Calculated properties

Ni3Sb4 (C2/m) was studied in MACE-MPA-0 (machine-learned potential), where its G_VRH equals 27.99 GPa, its VRH Young's modulus equals 76.26 GPa, its isotropic Poisson ratio (VRH) equals 0.362, its aggregate compressional wave velocity VP equals 3.977 km s⁻¹, its S-wave velocity of the polycrystalline material equals 1.848 km s⁻¹ and its elastic Debye temperature θD equals 231.4 K.
Al2CuInO4 (P-6m2) was studied in MACE-MPA-0 (machine-learned potential), where its G_VRH equals 76.01 GPa, its VRH Young's modulus equals 193.8 GPa, its single-crystal elastic constant C11 equals 270.7 GPa, its single-crystal elastic constant C12 equals 96.16 GPa, its single-crystal elastic constant C13 equals 42.73 GPa and its single-crystal elastic constant C33 equals 392.9 GPa.
Within GGA-PBEsol, dicesium pentasulfide (C2/m) is found to have a G_VRH of 9.68 GPa, a VRH Young's modulus of 24.93 GPa, an isotropic Poisson ratio (VRH) of 0.288, an aggregate compressional wave velocity VP of 3.038 km s⁻¹ and a S-wave velocity of the polycrystalline material of 1.659 km s⁻¹.
MgCd2Zn4Te7 (R3m) was studied in PET-OMat-S+D3(BJ) (machine-learned potential), where its G_VRH equals 16.28 GPa, its VRH Young's modulus equals 43.32 GPa, its single-crystal elastic constant C11 equals 67.31 GPa, its single-crystal elastic constant C12 equals 31.27 GPa, its single-crystal elastic constant C13 equals 27.09 GPa and its single-crystal elastic constant C33 equals 79.41 GPa.